DFT results

[r2SCAN meta-GGA] CO₂ [Pnma, orthorhombic], at p = 1.5 GPa: me* = 0.77 m_0